Simulation summary

Formula; Symmetry; Case; Method; Remark; Workfunction [eV]
Rh4NiZn; C2/m; (100) surface, 13.0 Å film; DFT-PBEsol; -; 5.15
Sn₃CuAu; P1̄, triclinic; (010) facet, thickness t = 13.8 Å; DFT-PBEsol; -; 4.31
Y2Ni2Sn; -; (100) film, about 7 Å thick (on the ordered crystal's own axes), with Cu for the outermost Ni; BEEF-vdW; -; 3.30
Ir₅Fe; Cm, monoclinic; (010) facet, thickness t = 8.1 Å; DFT (LDA); -; 4.72
Al₂ZnW; I4̄m2, tetragonal; (100) facet, thickness t = 7.4 Å; r²SCAN+D3(BJ); -; 4.28
dicopper telluride (Cu₂Te); Cmcm, orthorhombic; atomically thin sheet, 2 monolayers; r²SCAN+D3(BJ); -; 4.56
PdCo; P6̄m2, hexagonal; (112̄0) facet, thickness t = 5.3 Å; DFT-HSE06; -; 4.54
InPtY₂; -; (110) thin film, about 10 Å thick, orientation given in the ordered crystal's axes, with gallium in place of the outermost indium; rev-vdW-DF2; -; 3.48
BaTiNiAs2; I-4m2; (100) surface, 10.0 Å film; r²SCAN+rVV10; -; 3.81
TiSiGe; P2/c, monoclinic; (001) facet, thickness t = 6.3 Å; DFT-PBEsol; -; 4.66
Ni₂PdB; Cmcm, orthorhombic; (001) facet, thickness t = 13.3 Å; DFT-PBEsol; -; 4.31
Co₆Ru; R3̄, rhombohedral; (101̄1) facet, thickness t = 4.1 Å; DFT-HSE06; doubtful; 3.81
Ir₂CaSiGe; I4mm, tetragonal; (100) facet, thickness t = 6.2 Å; DFT-PBEsol; -; 4.43
Hf₂CSn; R3m, rhombohedral; (112̄0) facet, thickness t = 4.9 Å; HSEsol; -; 3.46
Ga₃AuLa₃Ge₂; P6̄2m, hexagonal; (101̄0) facet, thickness t = 18.9 Å; vdW-DF2; -; 2.34
PtTi; P4/mmm, tetragonal; (110) facet, thickness t = 5.9 Å; DFT-PBEsol; -; 4.47